DFT results

With DD-RSH-CAM+SOC, we obtain for Br1 H1 I1 K1 (space group No. 6) a computed widest DOS gap near the Fermi level E_F of 6.481 eV and a computed E_LUMO − E_HOMO of 6.481 eV.
With HISS, we obtain for neutral Si on the Pt site (Si_Pt) in Eu1 Pt2 Si2 (space group No. 69) (supercell size: 30 atoms) a DOS within ~0.4 eV of E_F of 0.338 states/eV per atom, a total magnetization of the cell of 0.001 Bohr magnetons and a largest local spin magnetic moment μ_spin of 6.923 Bohr magnetons.
With r2SCAN+D3(BJ), we obtain for Nb2 S10 Ta1 V1 (space group No. 6) a CBM effective mass of 1.01 m0.
With DFT-LDA, we obtain for neutral Sn on the S site (Sn_S) (next to 4 Ge and 2 Sn) in Ge2 S1 Sn1 Te2 (space group No. 6) (supercell size: 24 atoms) a computed E_LUMO − E_HOMO of 0.000 eV.
Calculations on Pt1 Rh1 Sc1 Zn1 (space group No. 216) with r²SCAN yield a computed band-gap energy of 0.00 eV.
Calculations on Co1 Sb2 Y1 (space group No. 129) with GGA-PBEsol yield a net magnetic moment μ of 0.20 Bohr magnetons per atom.
Calculations on Pb2 S3 Se1 Sn2(10-10) surface (space group No. 166) (3.6 Å thick layer) with r²SCAN yield a CBM depth below vacuum of 3.95 eV.
With r2SCAN+D3(BJ), we obtain for a 2D form of Bi1 Sb5 Se1 Te8 (space group No. 8) (layer number N = 1) a hole effective mass m_h* harmonically averaged over directions of 0.488 m0.